When ScRh3 (Pm-3m) is calculated with RPBE (remark: not checked against measurements), the specific Sharvin conductance, (001) plane is 1.01 ×10¹⁵ S/m², the specific Sharvin conductance, (110) plane is 0.970 ×10¹⁵ S/m², the specific Sharvin conductance, (111) plane is 0.971 ×10¹⁵ S/m² and the ⟨G/A⟩ in the ballistic limit, averaged over all plane normals is 0.986 ×10¹⁵ S/m². When NbPd2 (Immm) (r2SCAN structure, axes a < b < c) is calculated with LAK, the specific Sharvin conductance, (001) plane is 0.588 ×10¹⁵ S/m², the specific Sharvin conductance, (100) plane is 1.04 ×10¹⁵ S/m², the specific Sharvin conductance, (010) plane is 0.899 ×10¹⁵ S/m², the specific Sharvin conductance, (110) plane is 1.01 ×10¹⁵ S/m², the specific Sharvin conductance, (101) plane is 1.02 ×10¹⁵ S/m² and the specific Sharvin conductance, (011) plane is 0.855 ×10¹⁵ S/m². We ran DFT-PBEsol on Ni<sub>2</sub>YGe<sub>2</sub> (No. 139) (remark: not checked against measurements) and found that its specific Sharvin conductance, (001) plane is 0.748 ×10¹⁵ S/m², its specific Sharvin conductance, (100) plane is 0.628 ×10¹⁵ S/m², its specific Sharvin conductance, (110) plane is 0.612 ×10¹⁵ S/m², its specific Sharvin conductance, (101) plane is 0.678 ×10¹⁵ S/m², its specific Sharvin conductance, (111) plane is 0.642 ×10¹⁵ S/m² and its ⟨G/A⟩ in the ballistic limit, averaged over all plane normals is 0.689 ×10¹⁵ S/m². When Ga<sub>2</sub>NiSc (No. 63) (r2SCAN structure, axes a < c < b) is calculated with DFT-PBEsol, the specific Sharvin conductance, (001) plane is 0.382 ×10¹⁵ S/m², the specific Sharvin conductance, (100) plane is 0.577 ×10¹⁵ S/m², the specific Sharvin conductance, (010) plane is 0.402 ×10¹⁵ S/m², the specific Sharvin conductance, (110) plane is 0.562 ×10¹⁵ S/m², the specific Sharvin conductance, (101) plane is 0.541 ×10¹⁵ S/m² and the specific Sharvin conductance, (011) plane is 0.432 ×10¹⁵ S/m². When B2 NiAl (Pm-3m) is calculated with hybrid DFT (HSE06) (remark: not checked against measurements), the specific Sharvin conductance, (001) plane is 0.993 ×10¹⁵ S/m², the specific Sharvin conductance, (110) plane is 1.03 ×10¹⁵ S/m², the specific Sharvin conductance, (111) plane is 1.08 ×10¹⁵ S/m² and the ⟨G/A⟩ in the ballistic limit, averaged over all plane normals is 1.03 ×10¹⁵ S/m². We ran r2SCAN with spin–orbit coupling on Au<sub>2</sub>YSi<sub>2</sub> (No. 139) (r2SCAN structure) and found that its specific Sharvin conductance, (001) plane is 0.426 ×10¹⁵ S/m², its specific Sharvin conductance, (100) plane is 0.413 ×10¹⁵ S/m², its specific Sharvin conductance, (110) plane is 0.404 ×10¹⁵ S/m², its specific Sharvin conductance, (101) plane is 0.424 ×10¹⁵ S/m² and its specific Sharvin conductance, (111) plane is 0.412 ×10¹⁵ S/m². When Pt<sub>2</sub>Mo (No. 71) is calculated with LAK (remark: not checked against measurements; the lattice has imaginary phonons at 295 K in one or more functionals), the specific Sharvin conductance, (111) plane is 1.06 ×10¹⁵ S/m² and the ⟨G/A⟩ in the ballistic limit, averaged over all plane normals is 0.888 ×10¹⁵ S/m². When CaCu5-type Cu<sub>5</sub>Y (No. 191) (r2SCAN structure) is calculated with LAK, the specific Sharvin conductance, (0001) plane is 0.979 ×10¹⁵ S/m², the specific Sharvin conductance, (10-10) plane is 0.596 ×10¹⁵ S/m², the specific Sharvin conductance, (11-20) plane is 0.628 ×10¹⁵ S/m² and the specific Sharvin conductance, (10-11) plane is 0.888 ×10¹⁵ S/m². We ran r2SCAN with spin–orbit coupling on YRhGe (Pnma) (r2SCAN structure, axes b < a < c) and found that its specific Sharvin conductance, (111) plane is 0.357 ×10¹⁵ S/m². We ran DFT-PBEsol on KBi2 (Fd-3m) (r2SCAN structure) (remark: without dispersion, so weakly bound layers or chains may lie too far apart) and found that its specific Sharvin conductance, (001) plane is 0.509 ×10¹⁵ S/m², its specific Sharvin conductance, (110) plane is 0.514 ×10¹⁵ S/m² and its specific Sharvin conductance, (111) plane is 0.462 ×10¹⁵ S/m². When γ-ZrH (P42/mmc) (r2SCAN structure) is calculated with hybrid DFT (HSE06), the specific Sharvin conductance, (001) plane is 0.640 ×10¹⁵ S/m², the specific Sharvin conductance, (100) plane is 0.303 ×10¹⁵ S/m², the specific Sharvin conductance, (110) plane is 0.302 ×10¹⁵ S/m², the specific Sharvin conductance, (101) plane is 0.455 ×10¹⁵ S/m² and the specific Sharvin conductance, (111) plane is 0.403 ×10¹⁵ S/m². When cubic perovskite SrNbO3 (Pm-3m) (r2SCAN structure) is calculated with r2SCAN with spin–orbit coupling, the specific Sharvin conductance, (001) plane is 0.450 ×10¹⁵ S/m², the specific Sharvin conductance, (110) plane is 0.511 ×10¹⁵ S/m² and the specific Sharvin conductance, (111) plane is 0.530 ×10¹⁵ S/m². We ran TASK on CrB-type HfAl (Cmcm) (remark: not checked against measurements) and found that its specific Sharvin conductance, (111) plane is 0.728 ×10¹⁵ S/m² and its ⟨G/A⟩ in the ballistic limit, averaged over all plane normals is 0.595 ×10¹⁵ S/m². When PdSrSi (No. 198) (r2SCAN structure) is calculated with LAK, the specific Sharvin conductance, (001) plane is 0.172 ×10¹⁵ S/m², the specific Sharvin conductance, (110) plane is 0.182 ×10¹⁵ S/m² and the specific Sharvin conductance, (111) plane is 0.188 ×10¹⁵ S/m². When PbCuLa (No. 194) (r2SCAN structure) is calculated with DFT (r2SCAN), the specific Sharvin conductance, (0001) plane is 0.0757 ×10¹⁵ S/m², the specific Sharvin conductance, (10-10) plane is 0.127 ×10¹⁵ S/m², the specific Sharvin conductance, (11-20) plane is 0.130 ×10¹⁵ S/m² and the specific Sharvin conductance, (10-11) plane is 0.122 ×10¹⁵ S/m². When In<sub>2</sub>NiY (No. 63) (r2SCAN structure, axes a < c < b) is calculated with DFT-PBEsol, the specific Sharvin conductance, (111) plane is 0.433 ×10¹⁵ S/m². When YGe<sub>3</sub> (No. 63) (r2SCAN structure, axes c < a < b) is calculated with DFT (r2SCAN), the specific Sharvin conductance, (111) plane is 0.522 ×10¹⁵ S/m². When V<sub>3</sub>Ta<sub>2</sub>Si (No. 194) (r2SCAN structure) is calculated with r2SCAN with spin–orbit coupling, the specific Sharvin conductance, (0001) plane is 0.656 ×10¹⁵ S/m², the specific Sharvin conductance, (10-10) plane is 0.489 ×10¹⁵ S/m², the specific Sharvin conductance, (11-20) plane is 0.501 ×10¹⁵ S/m² and the specific Sharvin conductance, (10-11) plane is 0.556 ×10¹⁵ S/m². When L21 AlHfNi<sub>2</sub> (r2SCAN structure) is calculated with r2SCAN with spin–orbit coupling, the specific Sharvin conductance, (001) plane is 0.663 ×10¹⁵ S/m², the specific Sharvin conductance, (110) plane is 0.761 ×10¹⁵ S/m² and the specific Sharvin conductance, (111) plane is 0.821 ×10¹⁵ S/m². We ran DFT-PBEsol on PdZr (No. 63) (r2SCAN structure, axes a < c < b) (remark: the lattice has imaginary phonons at 295 K in one or more functionals) and found that its specific Sharvin conductance, (111) plane is 0.467 ×10¹⁵ S/m². We ran LAK on Ta2Co (I4/mcm) (r2SCAN structure) and found that its specific Sharvin conductance, (001) plane is 0.588 ×10¹⁵ S/m², its specific Sharvin conductance, (100) plane is 0.612 ×10¹⁵ S/m², its specific Sharvin conductance, (110) plane is 0.621 ×10¹⁵ S/m², its specific Sharvin conductance, (101) plane is 0.617 ×10¹⁵ S/m² and its specific Sharvin conductance, (111) plane is 0.629 ×10¹⁵ S/m². When PtSn4-type Sn<sub>4</sub>Ir (r2SCAN structure, axes c < a < b) is calculated with DFT-PBEsol, the specific Sharvin conductance, (001) plane is 0.388 ×10¹⁵ S/m², the specific Sharvin conductance, (100) plane is 0.403 ×10¹⁵ S/m², the specific Sharvin conductance, (010) plane is 0.338 ×10¹⁵ S/m², the specific Sharvin conductance, (110) plane is 0.407 ×10¹⁵ S/m², the specific Sharvin conductance, (101) plane is 0.414 ×10¹⁵ S/m² and the specific Sharvin conductance, (011) plane is 0.399 ×10¹⁵ S/m². We ran hybrid DFT (HSE06) on AgHf (No. 129) (r2SCAN structure) and found that its specific Sharvin conductance, (001) plane is 0.367 ×10¹⁵ S/m², its specific Sharvin conductance, (100) plane is 0.564 ×10¹⁵ S/m², its specific Sharvin conductance, (110) plane is 0.542 ×10¹⁵ S/m², its specific Sharvin conductance, (101) plane is 0.536 ×10¹⁵ S/m² and its specific Sharvin conductance, (111) plane is 0.529 ×10¹⁵ S/m². We ran r2SCAN with spin–orbit coupling on Ni<sub>4</sub>La<sub>3</sub>Si<sub>4</sub> (No. 71) (r2SCAN structure, axes a < b < c) and found that its specific Sharvin conductance, (001) plane is 0.325 ×10¹⁵ S/m², its specific Sharvin conductance, (100) plane is 0.544 ×10¹⁵ S/m², its specific Sharvin conductance, (010) plane is 0.475 ×10¹⁵ S/m², its specific Sharvin conductance, (110) plane is 0.505 ×10¹⁵ S/m², its specific Sharvin conductance, (101) plane is 0.540 ×10¹⁵ S/m² and its specific Sharvin conductance, (011) plane is 0.474 ×10¹⁵ S/m².